Calculated properties

The (100) surface of CoNi2Si6 in I4/mmm (7.6 Å film) was studied in GGA-PBE, where its E_vac − E_F equals 5.0 eV.
Within LDA, a (110)-oriented tetragonal Cd2SSe surface in P4/mmm (8.2 Å film) is found to have an E_vac − E_F of 5.3 eV.